DFT (PBEsol) gives TiO$_{2}$ (anatase, 8 f.u.) with Ti partially replaced by 2 Sc and 1 W (lowest arrangement found, stress-free) (remark: the same calculation in r2SCAN+rVV10 missed its lab check; these methods wrongly put other TiO2 phases below rutile) a ΔE$_{tot}$ w.r.t. the rutile-type phase of -47.2 meV per formula unit.
DFT-LDA predicts that Te-substituted brookite TiO$_{2}$ (3 Te replacing Ti per 8 formula units) (one quasi-random cell, stress-free) (remark: the same calculation in r2SCAN+rVV10 missed its lab check; these methods wrongly put other TiO2 phases below rutile; the brookite cell's phonons weren't tested) has a ΔE$_{tot}$ w.r.t. the rutile-type phase of -64.9 meV per formula unit.
r2SCAN+rVV10 predicts that an α-PbO$_{2}$-type TiO$_{2}$ supercell (16 formula units) containing 1 Te on the Ti sublattice (stress-free) (remark: this method missed its lab check; these methods wrongly put other TiO2 phases below rutile; the α-PbO2-type cell's phonons weren't tested) has a ΔE$_{tot}$ w.r.t. the rutile-type phase of -26.7 meV per formula unit.
HSE06 on r2SCAN+rVV10 geometries gives anatase TiO2 with 2 Ge for Ti in 8 formula units (one quasi-random cell, stress-free) (remark: the same calculation in r2SCAN+rVV10 missed its lab check; these methods wrongly put other TiO2 phases below rutile) a ΔE$_{tot}$ w.r.t. the rutile-type phase of -49.5 meV per formula unit.
DFT-LDA predicts that TiO$_{2}$ (brookite, 8 f.u.) with Dy-for-Ti substitution (×2) and O vacancy (×1) (lowest arrangement found, stress-free) (remark: the same calculation in r2SCAN+rVV10 missed its lab check; the brookite cell is probably only metastable; the brookite cell is partly reconstructed; these methods wrongly put other TiO2 phases below rutile; the brookite cell's phonons weren't tested) has a ΔE$_{tot}$ w.r.t. the rutile-type phase of -89.0 meV per formula unit.
DFT (PBEsol) predicts that an anatase TiO$_{2}$ supercell of 16 formula units with 1 Ti replaced by Al and 1 Li added interstitially (lowest arrangement found, stress-free) (remark: the same calculation in r2SCAN+rVV10 missed its lab check; the rutile cell can't hold a distortion that may lower it; these methods wrongly put other TiO2 phases below rutile) has a ΔE$_{tot}$ w.r.t. the rutile-type phase of -65.1 meV per formula unit.
DFT-LDA gives α-PbO$_{2}$-structured TiO$_{2}$ with 2 Lu replacing Ti and 1 vacant O site for every 8 formula units (lowest arrangement found, stress-free) (remark: the same calculation in r2SCAN+rVV10 missed its lab check; the α-PbO2-type cell is probably only metastable; the α-PbO2-type cell is partly reconstructed; these methods wrongly put other TiO2 phases below rutile; the α-PbO2-type cell's phonons weren't tested) a ΔE$_{tot}$ w.r.t. the rutile-type phase of -95.4 meV per formula unit.
DFT (PBEsol) gives the α-PbO$_{2}$ form of TiO$_{2}$ co-doped on the Ti sublattice with 1 Mg and 2 Ta per 16 formula units (lowest arrangement found, stress-free) (remark: the same calculation in r2SCAN+rVV10 missed its lab check; the rutile cell can't hold a distortion that may lower it; these methods wrongly put other TiO2 phases below rutile; the α-PbO2-type cell's phonons weren't tested) a ΔE$_{tot}$ w.r.t. the rutile-type phase of -19.5 meV per formula unit.
DFT-LDA predicts that brookite TiO2 with 1 Al for Ti and 1 F for O in 8 formula units (lowest arrangement found, stress-free) (remark: the same calculation in r2SCAN+rVV10 missed its lab check; these methods wrongly put other TiO2 phases below rutile; the brookite cell's phonons weren't tested) has a ΔE$_{tot}$ w.r.t. the rutile-type phase of -21.7 meV per formula unit.
HSE06 on r2SCAN+rVV10 geometries gives α-PbO2-type TiO2 with 1 La for Ti and 1 Ta for Ti in 16 formula units (lowest arrangement found, stress-free) (remark: the same calculation in r2SCAN+rVV10 missed its lab check; the rutile cell is partly reconstructed; the rutile cell can't hold a distortion that may lower it; the α-PbO2-type cell is partly reconstructed; these methods wrongly put other TiO2 phases below rutile; the α-PbO2-type cell's phonons weren't tested) a ΔE$_{tot}$ w.r.t. the rutile-type phase of -49.2 meV per formula unit.
DFT-LDA predicts that α-PbO$_{2}$-structured TiO$_{2}$ with 1 Zn replacing Ti and 1 vacant O site for every 16 formula units (lowest arrangement found, stress-free) (remark: the same calculation in r2SCAN+rVV10 missed its lab check; these methods wrongly put other TiO2 phases below rutile; the α-PbO2-type cell's phonons weren't tested) has a ΔE$_{tot}$ w.r.t. the rutile-type phase of 7.3 meV per formula unit.
HSE06 on r2SCAN+rVV10 geometries gives α-PbO2-type TiO2 with 1 Dy for Ti and 1 F for O in 8 formula units (lowest arrangement found, stress-free) (remark: the same calculation in r2SCAN+rVV10 missed its lab check; the α-PbO2-type cell is partly reconstructed; these methods wrongly put other TiO2 phases below rutile; the α-PbO2-type cell's phonons weren't tested) a ΔE$_{tot}$ w.r.t. the rutile-type phase of -15.3 meV per formula unit.